[LAK on r²SCAN geometries] melt-quenched amorphous InGaZnO₄ (quench rate 3 K/ps), O atom (bonded to 3 Ga at 1.86 to 2.10 Å), defect-free, melt-quenched sample 1 (remark: such values missed their lab check; a learned potential made the glass): oxygen-17 quadrupolar coupling C_Q = 4.51 MHz